When Ba3O2(O2) in C2/m is calculated with r2SCAN, the ρ is 5.84 g/cc and the cohesive energy (E_coh) is 4.95 eV atom⁻¹.
When MgOs2O6 in Pbcn is calculated with r2SCAN, the ρ is 8.50 g/cc, the E_hull (compound itself excluded from the hull) is 90 meV atom⁻¹ and the cohesive energy (E_coh) is 5.38 eV atom⁻¹.
We ran r2SCAN+rVV10 on Ba2Al2Se5 in C2/c and found that its ρ is 4.60 g/cc, its E_hull (compound itself excluded from the hull) is 10 meV atom⁻¹ and its cohesive energy (E_coh) is 4.54 eV atom⁻¹.
We ran r2SCAN on Ag3GaSiO5 in P21/c and found that its ρ is 6.07 g/cc, its E_hull (compound itself excluded from the hull) is 51 meV atom⁻¹ and its cohesive energy (E_coh) is 4.50 eV atom⁻¹.
When ZnAl6SiP8 in Imm2 is calculated with LAK, the ρ is 2.55 g/cc and the E_hull (compound itself excluded from the hull) is 32 meV atom⁻¹.
We ran r2SCAN on BaAg3P in P63/mmc and found that its ρ is 6.62 g/cc, its E_hull (compound itself excluded from the hull) is 335 meV atom⁻¹, its cohesive energy (E_coh) is 3.00 eV atom⁻¹ and its total density of states (TDOS) at E_F is 0.59 per eV per atom.
We ran r2SCAN+rVV10 on In2AsN in Pna21 and found that its ρ is 6.35 g/cc, its E_hull (compound itself excluded from the hull) is 83 meV atom⁻¹ and its cohesive energy (E_coh) is 3.46 eV atom⁻¹.
When Zn3FeO4 in Cmcm is calculated with r2SCAN+U, the ρ is 5.42 g/cc and the E_hull (compound itself excluded from the hull) is 212 meV atom⁻¹.
We ran r2SCAN on Sr3SnOSe4 in Immm and found that its ρ is 5.07 g/cc, its E_hull (compound itself excluded from the hull) is 131 meV atom⁻¹ and its cohesive energy (E_coh) is 4.24 eV atom⁻¹.
We ran r2SCAN+U on NiHf2O6 in P21/c and found that its ρ is 8.97 g/cc, its E_hull (compound itself excluded from the hull) is 145 meV atom⁻¹ and its total density of states (TDOS) at E_F is 0.34 per eV per atom.
We ran r2SCAN+rVV10 on CuZrSbO5 in Cc and found that its ρ is 6.46 g/cc, its E_hull (compound itself excluded from the hull) is 84 meV atom⁻¹, its cohesive energy (E_coh) is 5.54 eV atom⁻¹ and its total density of states (TDOS) at E_F is 0.14 per eV per atom.
We ran r2SCAN+rVV10 on YMoSe3 in P-1 and found that its ρ is 6.27 g/cc, its E_hull (compound itself excluded from the hull) is 153 meV atom⁻¹ and its cohesive energy (E_coh) is 4.97 eV atom⁻¹.